Calculated properties

formula & system & theory & remark & in-plane transverse strain [%] \\
\hline
PbCl$_2$ & two-dimensional structure, uniaxial Δa/a$_0$ = +0.5%, with a the shortest lattice vector & PBEsol & doubtful & 0.041 \\
ScBiSb2Se2Te4 & sheet, +1.5% uniaxial strain along a shortest lattice vector & PBE & - & -0.344 \\
Al4TeSe2S & sheet, +2% uniaxial strain in its plane, at right angles to a shortest lattice vector & PBEsol & - & -0.434 \\
PdTaNbS$_6$ & two-dimensional structure, uniaxial Δa/a$_0$ = +3%, with a the shortest lattice vector & PBE & - & -0.414 \\